First-principles data

Compound & Space group & Theory & Density [g cm⁻³] & Decomposition energy (negative if stable) [meV per atom] \\
\hline
CaSnSe2 & Cmcm & optB86b-vdW & 4.99 & 50 \\